Computed values

1. clean W(110), reaction [C2H5O]* + MoF6 → F* + [C2H5O]MoF5* at a full inhibitor layer of ethanol (bound by EtOH → C2H5O* + ½ H2; 6.7 per nm²), less one molecule per cell,, 1.48 nm² surface unit cell, gas-phase pressure of 10 Pa: transition-state theory on r2SCAN+rVV10 (remark: not checked against measurements; each molecule is taken to wait as the bound ion; from a constrained structure, not a true saddle; other bonds change too; the adsorbed precursor is ionized, so this holds only at about one per cell; the reference layer relaxed to a lower form; the top is only an upper limit; the top may be a constrained point on the way into the layer; with estimated vibrations) Arrhenius activation energy of the reaction from the adsorbed state at 400 °C 0.79 eV, log10 of the prefactor of the reaction from the adsorbed state in s⁻¹ at 400 °C 12.3, log10 of the rate constant from the adsorbed state in s⁻¹ at 400 °C 6.4
2. amorphous HfO2 with 6.7 OH per nm², carrying the product of O-H* + MoOF4 → O-MoOF3* + HF, reaction MoOF3* + H2 → MoHOF2* + HF, 1.19 nm² cell, gas at 10 Pa: transition-state theory on ωB97M-V//r2SCAN+rVV10 (remark: not checked against measurements; an unconfirmed saddle; one patch of a glass that a learned potential made; the precursor's own reaction is doubtful; with estimated vibrations) Arrhenius activation energy of the reaction from the adsorbed state at 250 °C 1.23 eV, log10 of the rate constant from the adsorbed state in s⁻¹ at 250 °C 0.1, log kb (base 10, backward reaction, s⁻¹) at 250 °C 12.3, log10 of the reaction probability per surface collision at 250 °C -13.0
3. methylated amorphous SiO2 (a model of SiOCH), with 2.8 Si-CH3 and 1.4 OH per nm², carrying the product of O-H* + MoCp2H2 → O-MoH2(C5H5)* + CpH, reaction MoH2(C5H5)* + H2 → MoH3(C5H5)* + H* (with that H on an atom that held the fragment), 1.45 nm² surface unit cell, gas-phase pressure of 10 Pa: transition-state theory on rev-vdW-DF2//r2SCAN+rVV10 (remark: not checked against measurements; one patch of a glass that a learned potential made; the slab may have a lower form; with estimated vibrations) Arrhenius activation energy of the reaction from the adsorbed state at 250 °C 1.45 eV, log10 of the rate constant from the adsorbed state in s⁻¹ at 250 °C -0.7, log10 of the forward turnover frequency in s⁻¹ at 250 °C, neglecting the reverse reaction -10.2